DFT results

| crystal | symmetry | functional | hole mass (harmonic mean over directions) [m_e] |
|---|---|---|---|
| SrTeF6 | Fm-3m, cubic | WC | 1.101 |
| In3TlH4Se4 | P1, triclinic | r2SCAN+D3(BJ) | 2.164 |